4H-silicon carbide, (O(C) + F(i)) complex, polytype 4H, total charge Q = 0, local symmetry Cs by DFT (r2SCAN) (remark: may depend on the cell's size and k-points) -> mean separation of the defect's oxygen atom from 2 neighbouring silicon atoms 1.629 Å, length of the shortest F–Si bond at the defect center 1.671 Å, net spin magnetic moment 1 Bohr magnetons